First-principles data

mBJ gives CdCu<sub>2</sub>GeS<sub>2</sub>Se<sub>2</sub> in Fmm2, orthorhombic an effective mass of electrons of 0.18 m_0.
HSE06+D3(BJ) gives a two-dimensional structure of GeS<sub>4</sub>Se<sub>6</sub>Sn<sub>4</sub> in Cm, monoclinic (2L) an effective mass of electrons of 0.36 m_0.
r²SCAN+D3(BJ) predicts that a two-dimensional structure of PtS<sub>6</sub>Sn<sub>2</sub> in C2/m, monoclinic (layer count 1) has an effective mass of electrons of 0.75 m_0.
mBEEF gives a two-dimensional structure of ClHSZr in R3m, rhombohedral (2L) an effective mass of electrons of 3.82 m_0.
PBEsol predicts that Pb2Ti3O8 in C2/m has an effective mass of electrons of 1.28 m_0.
PBEsol gives In<sub>2</sub>Lu<sub>3</sub>N<sub>10</sub>Sc<sub>4</sub>Y in C2, monoclinic (remark: doubtful) an effective mass of electrons of 0.31 m_0.
HSE06+D3 predicts that a two-dimensional structure of Ga<sub>2</sub>I<sub>6</sub>Sn in R3, rhombohedral (4L) (remark: doubtful) has an effective mass of electrons of 0.40 m_0.
PBEsol gives O<sub>8</sub>SnZr<sub>3</sub> in Immm, orthorhombic an effective mass of electrons of 0.60 m_0.
r2SCAN gives N<sub>2</sub>SSeTeY<sub>4</sub> in Cm, monoclinic an effective mass of electrons of 0.67 m_0.
LDA predicts that a two-dimensional structure of Mg<sub>3</sub>O<sub>8</sub>Sn<sub>5</sub> in Cmm2, orthorhombic (layer count 1) has an effective mass of electrons of 0.68 m_0.
PBEsol predicts that Cd<sub>4</sub>S<sub>3</sub>Se<sub>6</sub>TeZn<sub>6</sub> in Pm, monoclinic has an effective mass of electrons of 0.09 m_0.
GLLB-SC gives ordered HfS<sub>1.5</sub>Se<sub>0.5</sub> in Pm, monoclinic an effective mass of electrons of 0.60 m_0.
LMBJ predicts that MoSSe<sub>2</sub>TeW in Cm, monoclinic has an effective mass of electrons of 0.66 m_0.
PBEsol predicts that Ba2Sr2PbTe5 in Amm2 has an effective mass of electrons of 0.18 m_0.
r²SCAN+SOC predicts that C<sub>2</sub>Cu<sub>2</sub>N<sub>2</sub>SSe in Pm, monoclinic has an effective mass of electrons of 0.50 m_0.
r2SCAN gives AlB<sub>2</sub>CaGaO<sub>7</sub> in R3c, rhombohedral an effective mass of electrons of 0.56 m_0.
r²SCAN+D4 predicts that a two-dimensional structure of CaPS<sub>3</sub> in R-3, rhombohedral (layer count 1) has an effective mass of electrons of 0.63 m_0.
r²SCAN+D3(BJ) predicts that MoSe<sub>2</sub>Te<sub>2</sub>W in C2/m, monoclinic (remark: doubtful) has an effective mass of electrons of 0.58 m_0.
r²SCAN+D3(BJ) gives AlLuMgO<sub>4</sub> in R3m, rhombohedral an effective mass of electrons of 0.39 m_0.
LDA gives TaWReS6 in Cm an effective mass of electrons of 0.93 m_0.
r2SCAN gives CdCu<sub>2</sub>S<sub>3</sub>SeSi in Cm, monoclinic an effective mass of electrons of 0.19 m_0.
r2SCAN predicts that AlAs<sub>8</sub>Ga<sub>4</sub>In<sub>2</sub>Sc in Pm, monoclinic has an effective mass of electrons of 0.07 m_0.
r²SCAN+D4 gives Ag<sub>3</sub>BrI<sub>2</sub> in Imm2, orthorhombic an effective mass of electrons of 0.21 m_0.
HISS gives GeP<sub>4</sub>Pd<sub>2</sub>Si<sub>5</sub> in P1, triclinic an effective mass of electrons of 0.21 m_0.